Computed values

crystal, space group, case, functional, formation enthalpy [eV]
Ge3Si13, C2, "neutral Si vacancy (site 4 of 7), 48-atom cell, Ge-rich", GGA-PBEsol, 3.44